Calculated properties

anatase TiO2 with 1 Ba for Ti and 2 F for O in 8 formula units, lowest arrangement found, stress-free, space group P-42m, the ideal anatase cell's axes a ≤ b, single domain at 0 K and fixed strain by DFT (LDA) (remark: the same calculation in r2SCAN+rVV10 missed its lab check) -> effective dielectric constant along the b axis over a ±1 MV/cm field range 40.4, induced polarization ΔP along b at E = 1 MV/cm 3.49 μC/cm2, ESD at 1 MV/cm along b 1.73 J/cm³
substitutional Zn at the Ru site 2.2 Å below the Ru/Si-terminated (110) surface of CsCl-type RuSi by RPBE on rescaled rev-vdW-DF2 geometries (remark: the same calculation in rev-vdW-DF2 missed its lab check on pure metals) -> formation energy of substitutional Zn on the Ru site (referenced to the elemental solids) 2.12 eV, segregation energy E_seg with respect to the same type of site at a depth of 4.2 Å (negative if this site is favoured) -0.66 eV